Computed values

formula; symmetry; theory; result
Al2Co2PtFeTi2; P-4m2; SevenNet-l3i5 (machine-learned potential); V/N 13.1 Å³/atom
In4B2N4AsP; Cm; DFT-PBEsol; E_f -0.13 eV atom⁻¹